near-interface regular oxygen atom, a-HfO2 on a-InGa3Zn2O8, 2.0 Å into the amorphous HfO2 from interface 1, total charge +1, reaction: O-H → H on another O, sought towards the channel's middle / HSE06 + transition-state theory with a kT/h prefactor (remark: one path at one site in one model; the products have a lower arrangement; not checked against measurements) / common logarithm of the zero-point-corrected back-reaction rate in s⁻¹ at 125 °C 3.1 / common logarithm of the zero-point-corrected back-reaction rate in s⁻¹ at 400 °C 7.3
C dangling bond on a top-layer C_Si antisite back-bonded to three C atoms near the polar-face SiO2/4H-SiC interface (model 4), 0.9 Å into the 4H-SiC from interface 1, the Si face, (0001), of 4H-SiC against SiO2, total charge 0, reaction: C-H → bare C + H in a nearby bond / RPBE + transition-state theory with a kT/h prefactor (remark: one path at one site in one model; the products have a lower arrangement; the same calculation in HSE06 missed its lab check) / common logarithm of the zero-point-corrected back-reaction rate in s⁻¹ at 125 °C 0.9 / common logarithm of the zero-point-corrected back-reaction rate in s⁻¹ at 400 °C 6.0
an O vacancy near the interface of amorphous Al2O3 on amorphous InGaZnO4, 1.4 Å into the amorphous Al2O3 from interface 2, total charge +2, reaction: H in the O vacancy + H on a nearby anion → the vacancy + H2 / HISS + transition-state theory with a kT/h prefactor (remark: one path at one site in one model; the end differs between HSE06 and r2SCAN; not checked against measurements) / common logarithm of the zero-point-corrected back-reaction rate in s⁻¹ at 125 °C 6.2 / common logarithm of the zero-point-corrected back-reaction rate in s⁻¹ at 400 °C 9.2
regular network Zn-O bond near the interface of a-InGaZn4O7 with an a-Al2O3 overlayer, 0.2 Å into the amorphous Al2O3 from interface 1, total charge 0, reaction: among the atoms of Zn-O + HF, a step that breaks Zn-O, O-H, O-Al, Al-O, Al-O, Al-O, Al-O and F-H and forms Ga-O, O-Al, O-Al, O-Al, Al-O, Al-F, Al-O, Al-O, Al-O, Al-F, Al-O and O-H / r2SCAN + transition-state theory with a kT/h prefactor (remark: one path at one site in one model; a more direct path may be much lower; an end point may not be fully relaxed; more than one step, with one saddle converged; the products have a lower arrangement; not checked against measurements) / common logarithm of the zero-point-corrected back-reaction rate in s⁻¹ at 125 °C 3.9 / common logarithm of the zero-point-corrected back-reaction rate in s⁻¹ at 400 °C 7.8
oxygen vacancy (V_O) close to the interface between amorphous SiO2 and amorphous InGaZnO4 (model 2), 5.4 Å into the amorphous SiO2 from interface 1, total charge 0, reaction: Si-Si + H2S → Si-SH + H-Si / r2SCAN+rVV10 + transition-state theory with a kT/h prefactor (remark: one path at one site in one model; an end point may not be fully relaxed; more than one step, with one saddle converged; not checked against measurements) / common logarithm of the zero-point-corrected back-reaction rate in s⁻¹ at 125 °C -6.6 / common logarithm of the zero-point-corrected back-reaction rate in s⁻¹ at 400 °C 1.6
SiO2 on Si(110), Si dangling bond (backed by three Si, a centre of the Pb family) near the interface, 0.7 Å into the Si from interface 2, total charge 0, reaction: Si• + H2O → Si-OH + H / LC-ωPBE + transition-state theory with a kT/h prefactor (remark: one path at one site in one model; the bonds that change differ from those named; the released atom ends up bonded, not free; the products have a lower arrangement; not checked against measurements) / common logarithm of the zero-point-corrected back-reaction rate in s⁻¹ at 125 °C 6.6 / common logarithm of the zero-point-corrected back-reaction rate in s⁻¹ at 400 °C 9.4
O vacancy near the interface of monoclinic HfO2 with its (001) face on amorphous SiO2, 2.2 Å into the amorphous SiO2 from interface 1, total charge +1, reaction: among the atoms of Si-H-Si, a step that breaks Hf-O, Hf-O, Si-O, Si-O and Si-H and forms Si-Si and O-H / r2SCAN + transition-state theory with a kT/h prefactor (remark: one path at one site in one model; a more direct path may be much lower; may include a change elsewhere in the stack; the products have a lower arrangement; not checked against measurements) / common logarithm of the zero-point-corrected back-reaction rate in s⁻¹ at 125 °C 0.3 / common logarithm of the zero-point-corrected back-reaction rate in s⁻¹ at 400 °C 5.7
a Si dangling bond (backed by two Si and one O) near the interface of HfO2/SiO2 on Si(001), 0.5 Å into the Si from interface 4, the lower (001) face of Si against SiO2, total charge -1, reaction: Si-H + H in a bond of the channel → bare Si + H2 / r2SCAN + transition-state theory with a kT/h prefactor (remark: one path at one site in one model; the bonds that change differ from those named; the products have a lower arrangement; the same calculation in HSE06 missed its lab check) / common logarithm of the zero-point-corrected back-reaction rate in s⁻¹ at 125 °C 5.9 / common logarithm of the zero-point-corrected back-reaction rate in s⁻¹ at 400 °C 9.0
nitrogen vacancy near the Al2O3/GaN(0001) interface, 4.1 Å into the GaN from interface 1, the Ga face, (0001), of GaN against Al2O3, total charge +2, reaction: H in the N vacancy → the vacancy + H on a nearby anion / HISS + transition-state theory with a kT/h prefactor (remark: one path at one site in one model; the products have a lower arrangement; not checked against measurements) / common logarithm of the zero-point-corrected back-reaction rate in s⁻¹ at 125 °C 0.7 / common logarithm of the zero-point-corrected back-reaction rate in s⁻¹ at 400 °C 5.9
near-interface Si dangling bond with one Si–Si and two Si–O back bonds in a stack of SiO2 on Si0.75Ge0.25(110) coherently strained to Si, 1.4 Å into the amorphous SiO2 from interface 1, total charge 0, reaction: Si-H + H2O → Si-OH + H2 / r2SCAN+rVV10 + transition-state theory with a kT/h prefactor (remark: one path at one site in one model; the products have a lower arrangement; not checked against measurements) / common logarithm of the zero-point-corrected back-reaction rate in s⁻¹ at 125 °C -8.7 / common logarithm of the zero-point-corrected back-reaction rate in s⁻¹ at 400 °C 0.4
N vacancy near the interface of Si3N4 deposited on the polar faces of GaN, 1.4 Å into the amorphous Si3N4 from interface 2, the N face, (000-1), of GaN against Si3N4, total charge +1, reaction: the N vacancy + H2 → 2 H on its cations / r2SCAN + transition-state theory with a kT/h prefactor (remark: one path at one site in one model; the bonds that change differ from those named; not checked against measurements) / common logarithm of the zero-point-corrected back-reaction rate in s⁻¹ at 125 °C -0.4 / common logarithm of the zero-point-corrected back-reaction rate in s⁻¹ at 400 °C 5.3
near-interface C dangling bond with three Si back-bonds at Al2O3/4H-SiC(0001), 1.0 Å into the 4H-SiC from interface 2, the C face, (000-1), of 4H-SiC against Al2O3, total charge 0, reaction: C-H → bare C + H in a nearby bond / RPBE + transition-state theory with a kT/h prefactor (remark: one path at one site in one model; the products have a lower arrangement; the same calculation in HSE06 missed its lab check) / common logarithm of the zero-point-corrected back-reaction rate in s⁻¹ at 125 °C -1.2 / common logarithm of the zero-point-corrected back-reaction rate in s⁻¹ at 400 °C 4.8
near-interface As dangling bond backed by Al, Ga and In (one each) in an Al2O3 on As-terminated In0.5Ga0.5As(001) stack, 1.1 Å into the In0.5Ga0.5As from interface 1, the upper As-terminated (001) face of In0.5Ga0.5As against Al2O3, total charge 0, reaction: among the atoms of As• + HF, a step that breaks F-H and forms As-H / HSE06 + transition-state theory with a kT/h prefactor (remark: one path at one site in one model; a more direct path may be much lower; not checked against measurements) / common logarithm of the zero-point-corrected back-reaction rate in s⁻¹ at 125 °C 4.1 / common logarithm of the zero-point-corrected back-reaction rate in s⁻¹ at 400 °C 7.9
a Ge dangling bond (backed by two O and one Ge) near the interface of GeO2 on Ge(001) (model 2), 1.1 Å into the amorphous GeO2 from interface 1, total charge 0, reaction: Ge• + HF → Ge-F + H / HISS + transition-state theory with a kT/h prefactor (remark: one path at one site in one model; a route with other bond changes is lower; an end point may not be fully relaxed; more than one step, with one saddle converged; not checked against measurements) / common logarithm of the zero-point-corrected back-reaction rate in s⁻¹ at 125 °C 0.9 / common logarithm of the zero-point-corrected back-reaction rate in s⁻¹ at 400 °C 6.1
a regular Si-O bond near the interface of amorphous ZrO2 on amorphous SiO2, 1.4 Å into the amorphous SiO2 from interface 1, total charge 0, reaction: Si-O + H2 → Si-H + H-O / RPBE + transition-state theory with a kT/h prefactor (remark: one path at one site in one model; the products have a lower arrangement; not checked against measurements) / common logarithm of the zero-point-corrected back-reaction rate in s⁻¹ at 125 °C 0.9 / common logarithm of the zero-point-corrected back-reaction rate in s⁻¹ at 400 °C 6.0
an N dangling bond (backed by two Si) near the interface of Si3N4 on the polar faces of Al0.25Ga0.75N, 5.5 Å into the amorphous Si3N4 from interface 1, the metal face, (0001), of Al0.25Ga0.75N against Si3N4, total charge 0, reaction: N• + H2 → N-H + H / r2SCAN + transition-state theory with a kT/h prefactor (remark: one path at one site in one model; the released atom ends up bonded, not free; not checked against measurements) / common logarithm of the zero-point-corrected back-reaction rate in s⁻¹ at 125 °C 0.1 / common logarithm of the zero-point-corrected back-reaction rate in s⁻¹ at 400 °C 5.6